Pd substituting for Ga in beta-Ga2Se3 was studied in the study of a defect (r²SCAN, along one configuration coordinate), where its full width at half maximum of the defect emission at 300 K equals 0.26 eV and its Huang-Rhys factor of the defect equals 11.6.
Within r²SCANh, triclinic Li16Tl15MgZn16S32 (#1) is found to have a volume of 21.0 Å^3/atom.
Within r2SCAN meta-GGA, orthorhombic TbY2Pd (#62) is found to have a formation energy per atom of -0.49 eV/atom.
In the lab, Sn2P2O7 (amorphous) shows a density of 4.009 g/cm³ (288.6 K). beta-Sn2P2O7 (P-1) was studied in r2SCAN meta-GGA, where its crystallographic density D_x equals 3.95 g/cm^3, its decomposition energy ΔE_d (compound minus competing phases) equals -10 meV atom⁻¹ and its atomization energy per atom equals 5.08 eV/atom.